Calculated properties

When a (001)-cut slab of Fe5Ni6Ge (thickness t ≈ 10 Å (ordered-cell indices)) is calculated with LDA, the calculated band gap is 0.00 eV.
We ran r2SCAN on YIrBi in P31m, no. 157 and found that its density of states within about 0.4 eV of the Fermi level is 0.452 states/eV per atom.
We ran r2SCAN on a neutral cadmium vacancy in ordered Cd0.4Hg0.6Te in Cm, no. 8 (relative to the pure elements, supercell of 30 atoms) (remark: doubtful) and found that its formation energy is 2.39 eV.
When a neutral silicon interstitial in Ca2Pt3PdSi4 in C222, no. 21 (relative to the pure elements, supercell of 30 atoms) is calculated with PET-OMat-S (machine-learned potential), the formation energy is 1.92 eV.
When Rb3Ag3As2 in R-3m, no. 166 is calculated with r2SCAN, the formation energy is -0.44 eV per atom.
We ran PBEsol on the (010) surface of MnBSi in P21/m (5.7 Å film) and found that its work function is 4.73 eV.
When Na2Li2TaNb3Te8 in Cm, no. 8 is calculated with PET-MAD-S 1.6 (machine-learned potential), the formation energy is -0.76 eV per atom.
When a molybdenum substitutional on zirconium in CdI2-type zirconium ditelluride (substituted fraction x = 1/9) is calculated with optB88-vdW, the density of states within about 0.4 eV of the Fermi level is 0.381 states/eV per atom, the spin polarisation near the Fermi level is 11.03 %, the net spin moment of the cell is 2.208 μB and the largest spin moment on one atom is 1.753 μB.